DFT results

An ordered monolayer of the thiol C12H26S (R-SH → RS* + ½ H2, R = dodecyl) on adsorbate-free Ni(111) surface (3.85 molecules per square nanometre, with 1 in the computational cell) was studied in rev-vdW-DF2 (remark: not checked against measurements; uncertain by about 0.2 μB), where its adsorption-induced change in the spin magnetic moment of the ferromagnetic slab equals -0.5 μB per molecule.
the gas-phase ligand exchange CoCl2 + SiH(CH3)3 → CoHCl + SiCl(CH3)3 was studied in PBE0-D3(BJ)//ωB97X-D3(BJ) (remark: not checked against measurements; the saddle lies below the separated products), where its ΔH<sub>act</sub> at 298 K (quartet PES, separated reactants as zero) equals 36.7 kJ/mol.
a shorted MIM structure with cobalt-terminated CoAl(001) plates and a (001)-oriented P4mm PbZr<sub>0.5</sub>Ti<sub>0.5</sub>O<sub>3</sub> insulator (16 cation planes thick, ending in (Zr,Ti)O2 below and PbO above, ordered alloy, CsCl-type CoAl strained to fit the film, abrupt single-domain model) was studied in LDA on r2SCAN+rVV10 geometries (remark: not checked against measurements; sensitive to spin; a band edge may be pinned at the Fermi level; a band edge is near the Fermi level in r2SCAN+rVV10, so carriers may spill into the film; such voltages were far off in lab checks, mostly with the wrong sign), where its top-minus-bottom electron barrier asymmetry at D = 0, expressed as a voltage equals 0.23 V.
Mg on Zr's site in amorphous Ru50Zr50 (mean over sites) was studied in r²SCAN (remark: this method missed its lab check; a learned potential made the glass; only 1 site gave a value; sites were chosen for an easy hop of the host's atom), where its relative activation energy for vacancy hopping vs Zr (barrier difference less binding) equals -0.14 eV.
a metal-ferroelectric-metal stack of (001)-oriented P4mm BaTiO<sub>3</sub> and Pt(001) electrodes at zero bias (TiO<sub>2</sub>-terminated, 17 cation planes thick, fcc Pt electrodes lattice-matched to the film, sharp monodomain model, top interface's terminal cations fully replaced by Al, P pointing up, toward the top interface) was studied in r2SCAN+rVV10 (remark: not checked against measurements; carriers spilled into the film in r2SCAN+rVV10, so barriers and fields reflect a pinned band edge, not the interface; carriers spilled into the film in r2SCAN+rVV10, so barriers and fields reflect a pinned band edge, not the interface in the reference capacitor), where its ΔΦ<sub>Bn</sub> (top interface, vs. stoichiometric interface) equals 0.05 eV.
the gas-phase ion-pair formation e⁻ + TiCl3(dmp) → TiCl2(dmp)⁺ + Cl⁻ + e⁻ (dmp: 3-dimethylaminopropyl) was studied in B2GP-PLYP-D3(BJ)//ωB97X-D3(BJ) (remark: not checked against measurements), where its 0 K thermochemical threshold energy equals 6.60 eV.
Within r2SCAN on r2SCAN+rVV10 geometries, a surface Al atom (bonded to 6 Al, and to N of the adsorbate; 0.5 Å above the adsorbate-free surface's top heavy atom) beside intact adsorbed SiH3(NMe2) on bare Al(111) slab (adsorbate coverage of 0.91 per nm²) is found to have a Bader charge on Al in the ground state of 0.50 e and a net Bader charge of the core-ionized aluminum atom, core-hole charge included of -0.65 e.
Within RPBE on r2SCAN+rVV10 geometries, one Nb atom on free-standing monolayer 1T-SnS2 with two S vacancies, one in each face and as close as they can be (remark: not checked against measurements; a trap on the path costs more to leave) is found to have a permeation barrier across the sheet, referenced to the landing site of 1.19 eV.
Within r²SCAN, an Mg atom inserted into amorphous ZrSiO<sub>4</sub> (charge +2 e, most stable site in each amorphous cell, cell-averaged) (remark: a learned potential made the glass) is found to have a Bader partial charge of magnesium of 1.77 e and a total spin magnetic moment of 0.0 μB.
Within r²SCAN, Mo diffusion along the Σ5 (210)[001] symmetric tilt grain boundary in fcc Rh (remark: this method missed its lab check) is found to have an excess energy of Mo on a substitutional site over the most favorable Mo configuration there of 0.00 eV, a substitutional molybdenum–rhodium vacancy pair energy relative to the most stable molybdenum state there of 1.08 eV and a ΔE of the Mo interstitial or interstitialcy vs. the most stable Mo configuration there of 1.17 eV.
Within DD-r2SCAN, a nearest-neighbor S<sub>O</sub>–Zr<sub>Si</sub> pair in alpha-quartz SiO<sub>2</sub> (overall spin moment 0 μB when the defect charge is +2, 1 μB when it is +1, metastable arrangement when it is +1) (remark: it has rearranged away from the named sites) is found to have a trap level E<sub>t</sub> − E<sub>v</sub> (+2/+1) of 3.01 eV and a trap depth E<sub>c</sub> − E<sub>t</sub> (+2/+1) of 7.57 eV.
the aqueous equilibrium [Ca(H2O)8]²⁺ + C2H4O7P2⁴⁻ ⇌ [Ca(C2H4O7P2)(H2O)5]²⁻ + 3 H2O (ligand, in any protonation state: 1-hydroxyethane-1,1-diphosphonate) was studied in ωB97M-V/SMD//B3LYP-D4 with 12 explicit outer waters (remark: this method missed its lab check; the method's mean absolute error on like measurements is 2.5 log units), where its log stability constant (log₁₀ K) at 25 °C equals 10.1 and its ΔG° of reaction at 25 °C equals -57.5 kJ/mol.
the gas-phase dissociation Ni(Me-amd)2 → Ni(Me-amd) + Me-amd (Me-amd: N,N'-dimethylacetamidinato) was studied in PBE0-D3(BJ)//ωB97X-D3(BJ) (remark: not checked against measurements), where its bond dissociation energy at 0 K equals 3.56 eV.
Within DD-PBE0 on HSE06 geometries, V<sub>O</sub> in O4 Si1 Zr1 (I4<sub>1</sub>/amd) (charge +1, spin 1/2, about Cs symmetry, nucleus: Zr with 7 O at 2.08 to 2.23 Å, 3.13 Å from the atom with the most spin) (remark: this charge is never the stable one) is found to have an e²qQ/h (⁹¹Zr) of -40.8 MHz and a N↑ − N↓ in the atom's Voronoi cell of 0.046 electrons.
Within RPBE//rev-vdW-DF2, surface-bound MoP(PF<sub>3</sub>)<sub>4</sub> on (001)-oriented, Mo/N-terminated beta-phase Mo<sub>2</sub>N (remark: the same calculation in rev-vdW-DF2 missed its lab check; a pose with a barely broken bond is lower; some starts fell apart, so it may be short-lived) is found to have a ΔE<sub>form</sub> (ref. Mo(s), HF(g), PH<sub>3</sub>(g), H<sub>2</sub>(g)) of -6.80 eV.
The reaction N-Ta(NtBu)(NEt2)2* + N2H4 → N-Ta(NtBu)(NEt2)(NHNH2)* + HNEt2 (co-reactant's ligand exchange; following N-H* + Ta(NtBu)(NEt2)3 → N-Ta(NtBu)(NEt2)2* + HNEt2; the grafted Ta is bonded to one NH of the surface) on β-Si3N4(0001) with 6.0 NH2 and 6.0 NH per nm² (1.50 nm² cell) was studied in HSE06-D3(BJ)//r2SCAN+rVV10 (remark: not checked against measurements; includes a rearrangement after desorption), where its ΔE<sub>des</sub> (gaseous product) equals -0.39 eV.
A nearest-neighbor Ga<sub>Hf</sub>–Y<sub>Zr</sub> pair in ordered Hf<sub>0.5</sub>Zr<sub>0.5</sub>O<sub>2</sub> (Pc) (polar orthorhombic phase, Hf and Zr in alternate (001) planes, charge -1, spin 1/2, about C1 symmetry, nucleus: Y with 8 O at 2.13 to 3.05 Å, part of the defect, 2.42 Å from the atom with the most spin) was studied in HSE06 (remark: this charge is never the stable one; the isotropic part lacks core polarization), where its A<sub>iso</sub>(⁸⁹Y) equals 1.47 MHz and its Y-89 axial HFCC b (A∥ = a<sub>iso</sub> + 2b) equals -0.49 MHz.
Within r2SCAN+rVV10, a surface O atom (bonded to H and Al; accepting an H bond from O, donating an H bond to O; level with the adsorbate-free surface's top heavy atom) beside intact adsorbed H2O on AlN(0001), with OH on three in four of the top Al atoms and H2O on the rest (coverage 1.00 per nm²) (remark: the slab has an unscreened polarization field; the surface is metastable, as it has a lower form) is found to have an internuclear distance of the oxygen-hydrogen bond of 0.98 Å, an internuclear distance of the oxygen-aluminum bond of 1.76 Å, a H···O distance of the donated hydrogen bond of 1.78 Å and a H···A hydrogen-bond length (accepted from O) of 1.32 Å.
A nearest-neighbor S<sub>O</sub>–V<sub>Zn</sub> pair in wurtzite ZnO (charge 0, Cs symmetry, atom: the defect's S, with 1 O and 2 Zn as neighbours) was studied in r²SCAN, where its Einstein wavenumber ν̃_E in the stiffest direction with the remaining atoms held fixed equals 368 cm^-1, its middle principal Einstein frequency of the atom with the rest of the lattice held fixed equals 288 cm^-1 and its lowest vibrational wavenumber from the single-atom partial Hessian (all other atoms frozen) equals 282 cm^-1.
detachment of CH<sub>2</sub>CHCH from surface-bound Co(CH<sub>2</sub>CHCH), with both CH<sub>2</sub>CHCH and Co staying adsorbed, on Co/Si-terminated CoSi<sub>2</sub>(110) was studied in harmonic transition-state theory on rev-vdW-DF2 (remark: this method missed its lab check on barriers; the barrier may be far too high, as the top wasn't joined to the reactant; no saddle, as the path falls straight to the products), where its log₁₀ of the forward rate constant k<sub>f</sub> (s⁻¹) at 200 °C equals 8.1, its log₁₀ of the forward rate constant k<sub>f</sub> (s⁻¹) at 300 °C equals 9.0, its log₁₀ of the forward rate constant k<sub>f</sub> (s⁻¹) at 400 °C equals 9.6 and its log10 k<sub>b</sub> (s⁻¹ per site, unit coverages) at 300 °C equals 2.7.
Within r²SCAN, a nearest-neighbor Hf<sub>Al</sub>–La<sub>Al</sub> pair in alpha-Al<sub>2</sub>O<sub>3</sub> (charge +1, atom: O with 3 Al at 1.85 to 2.03 Å and 1 Hf at 2.01 Å, 2.0 Å from the defect) is found to have a ground-state Bader charge of O of -1.55 e and a Δq<sub>Bader</sub>(O) relative to the pristine bulk of 0.12 e.
Within r²SCAN, a Zn atom (bonded to 4 O; 3.14 Å from the defect) at an O vacancy holding two H (charge 0; as two H on metals; the missing O was bonded to 3 In and 1 Zn; nearest metals In at 2.0 Å, Zn at 2.3 Å, In at 2.5 Å, In at 2.5 Å and Zn at 2.6 Å) in amorphous In-Ga-Zn oxide (In:Ga:Zn = 2:1:3) (remark: such values missed their lab check; a learned potential made the glass) is found to have a nuclear quadrupole coupling constant C_Q of ⁶⁷Zn of 41.2 MHz and a quadrupolar asymmetry parameter η<sub>Q</sub> of 0.10.
Within r2SCAN+rVV10, polar orthorhombic (Pca21) HfO2 with Mg on 3.12% of the cation sites and Mo on 3.12% of the cation sites (stress-free, one quasi-random Hf30MgMoO64 cell, uniform polarization reversal through the tetragonal structure) (remark: not checked against measurements) is found to have a ferroelectric switching barrier of 64.0 meV per formula unit, an energy of the switched state relative to the initial state, with the dopant sites unchanged of -1.5 meV per formula unit and a half the switched polarization along c of 53.5 μC cm⁻².
Within r²SCAN, an O atom (bonded to 2 In and 2 Zn; 3.07 Å from the defect) at an O vacancy with one H 3.7 Å away (charge +1; as H on metal; the missing O was bonded to 3 In and 1 Zn; the metals nearest to the vacant site are Zn at 1.6 Å, In at 2.1 Å, In at 2.6 Å, Zn at 3.0 Å and In at 3.0 Å) in amorphous In-Ga-Zn oxide (In:Ga:Zn = 5:1:3) (remark: not checked against measurements; a learned potential made the glass; without the cell's charged background, about 0.2 eV higher per unit of positive charge; with the core hole its sign may differ) is found to have an initial-state ΔBE(O 1s) vs. the O mean in the defect-free film of -0.30 eV and an initial-state contribution to the O 1s binding energy shift, referenced to the same atom with no defect present of -0.28 eV.
Within PBEsol, Sr-site-substituted SrTiO<sub>3</sub> in the perovskite structure (4 Ba per 8 f.u.) (one quasi-random cell, (111) film at -2% biaxial strain, space group Cc, pseudocubic axes a ≤ b ≤ c, single domain at 0 K and fixed strain) (remark: the same calculation in r2SCAN+rVV10 missed its lab check; functionals disagree on whether it's polar; for one orientation of the dopants; seems to include a switch that may be irreversible; the cell is polar, so this may be a frozen ferroelectric's response; r2SCAN+rVV10 missed a lab check of how strain shifts anatase's soft mode; omits the quantum motion that keeps real SrTiO3 non-polar) is found to have an induced polarization along the film normal at E = 1 MV/cm (softer bias polarity) of 54.07 μC cm⁻² and an energy density ∫E dP on charging to 1 MV/cm in the softer of the two out-of-plane directions of 3.34 J/cm³.
Within r²SCAN, S bound to the O vacancy in Ir1 O2 (P4<sub>2</sub>/mnm) (S adjacent to 3 Ir and 1 O, including the cost of creating the vacancy, H<sub>2</sub>S as S source with H<sub>2</sub> as by-product, elemental reservoir for the removed O) (remark: not checked against measurements) is found to have a dissolution energy neglecting zero-point vibrations of 2.65 eV and an E<sub>sol</sub> (with ZPE) of 2.60 eV.
A nearest-neighbor Ge<sub>Ga</sub>–Zn<sub>Ga</sub> pair in beta-Ga<sub>2</sub>O<sub>3</sub> (charge +1, spin 1/2, on the Ga site with 4 O at a mean 1.84 Å and the Ga site with 4 O at a mean 1.84 Å, about C1 symmetry, nucleus: Ga with 4 O at 1.81 to 1.91 Å, 1.91 Å from the atom with the most spin) was studied in HSE06 (remark: the isotropic part lacks core polarization), where its ⁶⁹Ga A-tensor eigenvalue of least magnitude equals -64.0 MHz, its ⁶⁹Ga principal hyperfine coupling constant (second largest in magnitude) equals -65.6 MHz and its largest-magnitude principal value of the ⁶⁹Ga hyperfine tensor equals -67.7 MHz.
Within BEEF-vdW on rev-vdW-DF2 geometries, an ordered monolayer of the sulfonic acid C18H38O3S (R-SO3H → RSO3* + ½ H2, R = octadecyl) on adsorbate-free Ag(111) surface (4.63 molecules per square nanometre, with 1 in the computational cell) (remark: not checked against measurements) is found to have an energy change per molecule on reaction of the gas with the uncoated surface (negative if energy is released) of -1.60 eV and a surface work function prior to functionalisation of 4.64 eV.
A Si dangling bond (backed by two Si and one Ge, a centre of the Pb family) with added SH near the interface of SiO2 on Si0.75Ge0.25(001) strained to Si (0.9 Å into the Si0.75Ge0.25 from interface 1) was studied in HSE06 (remark: one site in one model; shallow levels aren't counted; a lower structure may be missing; its depth differs with its charge), where its charge state stable throughout the band gap of Si<sub>0.75</sub>Ge<sub>0.25</sub> equals 0.00 e.
Within r²SCAN, an O atom (bonded to 3 Ga; 3.05 Å from the defect) at an O vacancy with one H 2.0 Å away (charge -1; as H on metal; the missing O was bonded to 2 Ga and 2 Zn; the metals nearest to the vacant site are Ga at 1.5 Å, Zn at 1.6 Å, Ga at 2.0 Å, Zn at 2.7 Å and Zn at 2.8 Å) in amorphous GaZnO_x (Ga/Zn = 2/1) (remark: not checked against measurements; a learned potential made the glass; metals trap two of the electrons; without the cell's charged background, about 0.2 eV higher per unit of positive charge; with the core hole its sign may differ) is found to have an initial-state ΔBE(O 1s) vs. the O mean in the defect-free film of -0.19 eV and an initial-state contribution to the O 1s binding energy shift, referenced to the same atom with no defect present of -0.20 eV.
An O atom (bonded to 1 In and 2 Ga; 2.85 Å from the defect) at an O vacancy holding one H (charge -1; as H on metal; the missing O was bonded to 1 In and 2 Ga; nearest metals In at 1.9 Å, Ga at 2.0 Å, Ga at 2.8 Å, Ga at 3.5 Å and Ga at 3.6 Å) in amorphous InGaO_x (In/Ga = 1/5) was studied in r²SCAN (remark: not checked against measurements; a learned potential made the glass; it may ionize in a larger cell; metals trap two of the electrons, and in HSE06 such forms are almost never as stable as charge +1; without the cell's charged background, about 0.2 eV higher per unit of positive charge; with the core hole its sign may differ), where its initial-state ΔBE(O 1s) vs. the O mean in the defect-free film equals -0.28 eV and its initial-state contribution to the O 1s binding energy shift, referenced to the same atom with no defect present equals -0.19 eV.
Bi<sub>C</sub> in Al1 C1 Ti2 (P6<sub>3</sub>/mmc) was studied in PBEsol on r2SCAN geometries (remark: not checked against measurements), where its solution energy of Bi relative to bulk Bi and diamond equals 8.07 eV.